{"compound": "CuGa₄AlO₈", "space_group": "F-43m, cubic", "system": "point defect Hᵢ (q = 0), 28-atom supercell", "method": "r2SCAN", "remark": "doubtful: a missing or small moment may come from starting with too little spin, or none", "near-Fermi-level density of states (DOS, window half-width ≈ 0.4 eV) [states/eV per atom]": 0.250}
{"compound": "Co5Pd3", "space_group": "R3m", "system": "Cu substituting for Co (site 3 of 5), 20% Cu", "method": "r2SCAN", "near-Fermi-level density of states (DOS, window half-width ≈ 0.4 eV) [states/eV per atom]": 0.840, "DOS spin polarization near EF [%]": -64.73, "cell spin magnetic moment [μ_B]": 8.5, "maximum site-projected spin moment [μ_B]": 2.116}
{"compound": "SnHf₂MoS₈", "space_group": "C2/m, monoclinic", "method": "r2SCAN-L", "near-Fermi-level density of states (DOS, window half-width ≈ 0.4 eV) [states/eV per atom]": 0.402}
{"compound": "Nb5Se4", "space_group": "I4/m", "system": "Gd substituting for Nb (12-fold site), 1 in 15", "method": "PBEsol", "near-Fermi-level density of states (DOS, window half-width ≈ 0.4 eV) [states/eV per atom]": 0.583, "DOS spin polarization near EF [%]": -2.74, "cell spin magnetic moment [μ_B]": 6.981, "maximum site-projected spin moment [μ_B]": 6.939}
{"compound": "ScPd₂Cu", "space_group": "P4/mmm, tetragonal", "method": "r2SCAN+D3(BJ)-ATM", "near-Fermi-level density of states (DOS, window half-width ≈ 0.4 eV) [states/eV per atom]": 0.358}
{"compound": "NaIn₃", "space_group": "Pm-3m, cubic", "system": "point defect Oᵢ (q = 0), 32-atom supercell", "method": "LDA", "near-Fermi-level density of states (DOS, window half-width ≈ 0.4 eV) [states/eV per atom]": 0.394}
{"compound": "La₄Pt₃Cu", "space_group": "Pmm2, orthorhombic", "system": "point defect Cuᵢ (q = 0), 32-atom supercell", "method": "r2SCAN+SOC", "near-Fermi-level density of states (DOS, window half-width ≈ 0.4 eV) [states/eV per atom]": 0.714}
{"compound": "NaSrTa2O6", "space_group": "Cmmm", "system": "neutral O interstitial, 30-atom cell", "method": "vdW-DF2", "near-Fermi-level density of states (DOS, window half-width ≈ 0.4 eV) [states/eV per atom]": 0.099}